r2SCAN gives an O atom (bonded to 1 In and 3 Zn; 2.88 Å from the defect) at an O vacancy holding one H (charge -1; as H on metal; the missing O was bonded to 1 Ga and 2 Zn; nearest metals Zn at 1.9 Å, Ga at 2.0 Å, Zn at 2.1 Å, Ga at 2.6 Å and Zn at 2.9 Å) in amorphous-phase InGaZnO<sub>4</sub> (remark: such values missed their lab check; a learned potential made the glass; metals trap two of the electrons, and in HSE06 such forms are almost never as stable as charge +1; includes a lasting rearrangement of the glass) a C_Q(¹⁷O) of -2.15 MHz and an asymmetry parameter of the nuclear quadrupole interaction of 0.87.